Calculated properties

When tetragonal AlCoPtTa (P4mm, No. 99) is calculated with PET-OMat-S (machine-learned potential), the lowest optical phonon at the zone centre (negative if imaginary) is 93.73 cm⁻¹. We ran DFT-PBEsol on Ti2TaW3 (P3m1) and found that its lowest optical phonon at the zone centre (negative if imaginary) is 123.1 cm⁻¹, its resistivity from phonons at 300 K (in the basal plane) is 18.68 μΩ cm, its resistivity from phonons at 300 K (along c) is 17.18 μΩ cm, its electron-phonon coupling constant λ is 0.447 and its electrons' mean free path at 300 K is 4.884 nm.